DFT results

| Compound | Symmetry | Functional | Remark | Total-energy difference E − E_Pmmn [meV atom⁻¹] |
|---|---|---|---|---|
| Au₂CuIn | Fm3̄m | r2SCAN+SOC | doubtful: it includes the strain energy of another functional's geometry | 25.08 |
| CsNa2As | R-3m | rSCAN | doubtful: it includes the strain energy of another functional's geometry | 22.12 |